Calculated properties

HSE06-D3(BJ)//r2SCAN+rVV10 gives the etch step (*N)2(*NH)Si(NH2) + HF(g) → (*N)2(*NH)SiF + NH3(g) (HF replacing NH2) on β-Si3N4(0001) with 6.0 × 10^14 cm⁻² NH2 and 6.0 × 10^14 cm⁻² NH (in-plane supercell area: 1.50 nm2) (remark: not checked against measurements) an adsorption energy before reaction (negative if bound) of -0.72 eV, a reaction energy (from the separated reactants to the separated products) of -0.89 eV, a reaction energy (from the separated reactants to the adsorbed products, before desorption) of -1.20 eV and a desorption energy of the gaseous product of 0.31 eV.

rev-vdW-DF2//r2SCAN+rVV10 gives the reaction O-H* + HfCl4 → O-HfCl3* + HCl (first ligand exchange) on hydroxylated (0001) surface of hexagonal La2O3 with 10.0 OH groups per nm² (1.20 nm² simulation cell) (remark: not checked against measurements; other bonds change too) an adsorption energy before reaction (negative if bound) of -3.45 eV, a reaction energy (from the separated reactants to the separated products) of -1.83 eV, a reaction energy (from the separated reactants to the adsorbed products, before desorption) of -2.52 eV and a desorption energy of the gaseous product of 0.69 eV.

RPBE//r2SCAN+rVV10 predicts that the etch step (*CH2)(*O)2SiF + H2O(g) → (*CH2)(*O)SiF(OH) + *OH (H2O breaking the Si-O back bond; CH2 in place of one of the site's O neighbours) on α-cristobalite SiO2(101) with 4.9 single silanols per nm² (1.63 nm² cell) (remark: not checked against measurements) has an adsorption energy before reaction (negative if bound) of -0.34 eV, a reaction energy (from the separated reactants to the product) of 0.34 eV and a reaction energy (from the separated reactants to the product, at the best site found) of 0.26 eV.

HSE06-D3(BJ)//r2SCAN+rVV10 predicts that the ligand transfer O* + CCl4 → O-CCl3* + Cl*, which hands Cl to a top Hf atom (originally bonded to 5 O) on a-HfO2 surface, no adsorbates (in-plane supercell area: 1.19 nm2) (remark: not checked against measurements; one patch of a glass that a learned potential made) has an adsorption energy before reaction (negative if bound) of -0.98 eV and a reaction energy (from the separated reactants to the product) of -2.22 eV.

r2SCAN+rVV10 predicts that the etch step (*Si)SiH3 + HCl(g) → *SiH + SiH3Cl(g) (HCl breaking the last Si-Si back bond) on Si(111) with one H on each top Si atom (in-plane supercell area: 1.15 nm2) (remark: not checked against measurements) has an adsorption energy before reaction (negative if bound) of -0.13 eV, a reaction energy (from the separated reactants to the separated products) of -0.61 eV, a reaction energy (from the separated reactants to the adsorbed products, before desorption) of -0.77 eV and a desorption energy of the gaseous product of 0.16 eV.

rev-vdW-DF2//r2SCAN+rVV10 predicts that the reaction AlCl3(g) + H* → AlCl2* + HCl(g) (exchange with a surface group; the molecule's Cl atom bonds to the surface group's H atom, and the rest of the molecule stays on the surface) at a surface Ga atom on H-passivated GaN(0001) (0.75 ML H coverage, 1.05 nm² surface cell) (remark: not checked against measurements) has an adsorption energy before reaction (negative if bound) of -1.44 eV, a reaction energy (from the separated reactants to the separated products) of 0.04 eV, a reaction energy (from the separated reactants to the adsorbed products, before desorption) of -0.58 eV and a desorption energy of the gaseous product of 0.62 eV.

r2SCAN+rVV10 predicts that the reaction O-H* + Sn(iPr)(NMe2)3 → O-Sn(iPr)(NMe2)2* + HNMe2 (first ligand exchange) on hydroxylated wurtzite ZnO(0001) (5.6 bridging OH nm⁻²) (1.08 nm² simulation cell) (remark: not checked against measurements; the polar slab has an unscreened field) has an adsorption energy before reaction (negative if bound) of -2.24 eV, a reaction energy (from the separated reactants to the separated products) of -1.70 eV, a reaction energy (from the separated reactants to the separated products, at the best site found) of -2.22 eV, a reaction energy (from the separated reactants to the adsorbed products, before desorption) of -2.45 eV and a desorption energy of the gaseous product of 0.75 eV.

RPBE//r2SCAN+rVV10 predicts that the etch step SF6(g) → 2 F (each on 1 Si) + SF4 (on 1 Ni), where the SF4 is held only through its F, with no bond from its S to the surface (SF6 breaking its S-F bond) on bare NiSi(010), in the setting Pnma, whose b is the shortest axis (1.13 nm² cell) (remark: not checked against measurements; the surface is metastable, as it has a lower form) has an adsorption energy before reaction (negative if bound) of 0.15 eV and a reaction energy (from the separated reactants to the product) of -4.51 eV.

r2SCAN+rVV10 predicts that the reaction AsH3(g) + CH3* → AsH2* + CH4(g) (exchange with a surface group; the molecule's H atom bonds to the surface group's C atom, and the rest of the molecule stays on the surface) at a surface In atom on otherwise clean InP(001)-2×4 with mixed dimers (a neighbouring P bears H, 2.77 nm² cell) (remark: not checked against measurements) has an adsorption energy before reaction (negative if bound) of -0.28 eV, a reaction energy (from the separated reactants to the separated products) of -1.09 eV, a reaction energy (from the separated reactants to the adsorbed products, before desorption) of -1.21 eV and a desorption energy of the gaseous product of 0.12 eV.

RPBE//r2SCAN+rVV10 gives the reaction Ge2H6(g) → GeH3* + GeH3* (dissociative adsorption; the two halves go to facing atoms of two dimer rows) at whichever two nearby dimer atoms give the lowest path (bare Si and bare Si) on clean Ge(001)-2×1, with its top layer of Si (2.56 nm² cell) (remark: not checked against measurements) an adsorption energy before reaction (negative if bound) of 0.12 eV and a reaction energy (from the separated reactants to the product, at the best site found) of -1.72 eV.

r2SCAN+rVV10 predicts that the reaction HfCl4 → HfCl3* + Cl* (dissociative adsorption) on clean Pt(111) (1.07 nm² simulation cell) (remark: not checked against measurements; its electronic state is in doubt) has an adsorption energy before reaction (negative if bound) of -2.00 eV and a reaction energy (from the separated reactants to the product) of -1.99 eV.

ωB97M-V//r2SCAN+rVV10 predicts that the ligand transfer F* + GeCl4 → Cl* + GeFCl3, which hands Cl to a top Al atom (originally bonded to 3 O and 3 F) on fluorinated α-Al2O3 (0001) surface with an F coverage of 15.3 nm⁻² (in-plane supercell area: 1.37 nm2) (remark: not checked against measurements) has an adsorption energy before reaction (negative if bound) of -0.33 eV and a reaction energy (from the separated reactants to the separated products, in the surface's lowest form found) of 1.17 eV.

r2SCAN+rVV10 gives the reaction AlCl3(g) → AlCl2* + Cl* (dissociative adsorption; AlCl2 goes to the C atom and Cl to the Si atom) at an atom of a step's edge and the lower terrace's nearest (bare Si and bare C) on otherwise H-covered 4H-SiC(000-1) with bilayer steps (2.62 nm² cell) (remark: not checked against measurements) an adsorption energy before reaction (negative if bound) of -3.42 eV.

HSE06-D3(BJ)//r2SCAN+rVV10 with a CCSD(T) cluster correction gives the reaction SnH4(g) → SnH3* + H* (dissociative adsorption) at two bonded surface atoms (bare Ge and bare Ge) on otherwise H-covered Ge(110) (1.36 nm² cell) (remark: not checked against measurements) an adsorption energy before reaction (negative if bound) of -0.51 eV and a reaction energy (from the separated reactants to the product) of -2.16 eV.

rev-vdW-DF2//r2SCAN+rVV10 gives the reaction SiH4(g) → SiH3* + H* (dissociative adsorption) at the two atoms of one dimer (bare Si and bare Si) on clean Si(001)-(2×1) with one P substituted at the closest like top-layer site that is not bonded to the reaction site (2.36 nm² simulation cell) (remark: not checked against measurements) an adsorption energy before reaction (negative if bound) of -0.31 eV and a reaction energy (from the separated reactants to the product) of -2.09 eV.

rev-vdW-DF2//r2SCAN+rVV10 gives the reaction BH3(g) → BH2* + H* (dissociative adsorption) at the two atoms of one dimer (bare Si and bare Si) on clean Si(001)-(2×1) with one As substituted at the closest like top-layer site that is not bonded to the reaction site (2.36 nm² simulation cell) (remark: not checked against measurements) an adsorption energy before reaction (negative if bound) of -1.98 eV and a reaction energy (from the separated reactants to the product) of -1.98 eV.